{"compound": "bare TiN(100)", "system": "reaction C2F3O2* → C2F3O* + O* at a full inhibitor layer of CF3COOH (bound by CF3COOH → C2O2F3* + ½ H2; 5.6 per nm²), 1.78 nm² cell", "method": "rev-vdW-DF2//r2SCAN+rVV10", "remark": "r2SCAN+rVV10 missed its lab check on layers' densities and losses; the products may lie far above their lowest places", "reaction energy with products adsorbed [eV]": 2.50}
{"compound": "clean Ru(0001) surface", "system": "reaction [C4H11O3Si]H* + Ru(EtCp)2 → [C4H11O3Si]Ru(EtCp)* + EtCpH (Ru(EtCp)2 = bis(ethylcyclopentadienyl)ruthenium) at a full inhibitor layer of butyltrihydroxysilane (bound by Si(nBu)(OH)3 → SiC4H11O3* + ½ H2; 5.1 per nm²), 1.57 nm² surface unit cell", "method": "rev-vdW-DF2//r2SCAN+rVV10", "remark": "not checked against measurements; from a constrained structure, not a true saddle", "saddle-point energy relative to the isolated reactants [eV]": 4.68, "activation energy from the adsorbed state [eV]": 5.27}
{"compound": "bare Cu(111)", "system": "reaction CoCp(CO)2 → Co(C5H5)(CO)* + CO* (CoCp(CO)2 = dicarbonyl(cyclopentadienyl)cobalt) at a full inhibitor layer of acetic acid (bound by AcOH → C2H3O2* + ½ H2; 6.7 per nm²), less one molecule per cell,, 1.48 nm² cell, gas at 10 Pa", "method": "transition-state theory on rev-vdW-DF2//r2SCAN+rVV10", "remark": "not checked against measurements; the inhibitors move aside, over an unknown barrier; the product can fall back, so it assumes a further step that takes 1 s; with estimated vibrations", "log10 of the net rate per site in s⁻¹ at 150 °C, for this reaction in the absence of competing ones": -26.4, "log10 of the net rate per site in s⁻¹ at 250 °C, for this reaction in the absence of competing ones": -23.9, "log10 of the net rate per site in s⁻¹ at 350 °C, for this reaction in the absence of competing ones": -22.1}
{"compound": "pristine amorphous HfO2", "system": "bis(ethylcyclopentadienyl)ruthenium adsorbed on a full inhibitor layer of (dimethylamino)trimethylsilane (bound by SiMe3(NMe2) → SiC3H9* + C2H6N*; 0.8 per nm²), surface cell area 1.19 nm², p = 10 Pa", "method": "transition-state theory on r2SCAN+rVV10", "remark": "not checked against measurements; one patch of a glass that a learned potential made; with estimated vibrations", "log₁₀ of the equilibrium fractional surface coverage of the undissociated molecule at 250 °C, reactions excluded": -4.3}
{"compound": "amorphous SiO2 with 4.1 OH/nm²", "system": "reaction [C4H12NSi]* + Mo(MeCp)(CO)2(NO) → [C4H12NSi]Mo(MeCp)(CO)(NO)* + CO (Mo(MeCp)(CO)2(NO) = dicarbonyl(methylcyclopentadienyl)(nitrosyl)molybdenum) at a full inhibitor layer of bis(dimethylamino)dimethylsilane (bound by SiMe2(NMe2)2 + H* → SiC4H12N* + C2H7N; 2.1 per nm²), 1.45 nm² surface unit cell", "method": "ωB97M-V//r2SCAN+rVV10", "remark": "not checked against measurements; an unconfirmed saddle; one patch of a glass that a learned potential made; the slab has a lower form", "saddle-point energy relative to the isolated reactants [eV]": 0.98, "activation energy from the adsorbed state [eV]": 1.83}
{"compound": "clean W(110) surface", "system": "reaction C6H5* + H2 → C6H6 + H* at a full inhibitor layer of C6H6 (bound by C6H6 → C6H5* + ½ H2; 2.7 per nm²), 1.48 nm² surface unit cell", "method": "optB88-vdW//r2SCAN+rVV10", "remark": "r2SCAN+rVV10 missed its lab check on layers' densities and losses; a lower path may exist; the saddle may be that of another motion", "activation energy from the adsorbed state [eV]": 0.57, "saddle-point energy relative to the isolated reactants [eV]": 0.48, "highest barrier measured from an on-path minimum [eV]": 1.05}